{"compound": "PtAu2In", "space_group": "P4/mmm", "method": "DFT-HSE06", "density of states within about 0.2 eV of the Fermi level [states/eV per atom]": 0.368, "mean Fermi velocity [10⁵ m/s]": 8.501}
{"compound": "MgY₂Cd", "space_group": "P4mm", "method": "WC", "density of states within about 0.2 eV of the Fermi level [states/eV per atom]": 1.143, "mean Fermi velocity [10⁵ m/s]": 3.305}
{"compound": "LiZn₂GaCd", "space_group": "I-4m2", "method": "HISS", "remark": "doubtful: it relaxed to a cell whose proportions differ from the given one's by over 8%", "density of states within about 0.2 eV of the Fermi level [states/eV per atom]": 0.402}
{"compound": "Zr₂SnN", "space_group": "R3m", "method": "DFT-PBEsol", "density of states within about 0.2 eV of the Fermi level [states/eV per atom]": 0.390, "mean Fermi velocity [10⁵ m/s]": 6.162, "shear modulus (Hill average) [GPa]": 78.10, "Young's modulus (Hill average) [GPa]": 200.1, "elastic constant C11 [GPa]": 241.7, "elastic constant C12 [GPa]": 105.2}